DFT results

Q: What does LAK give for YScCTe (P6₃mc)?
A: The DOS within ~0.4 eV of EF is 0.150 states/eV per atom.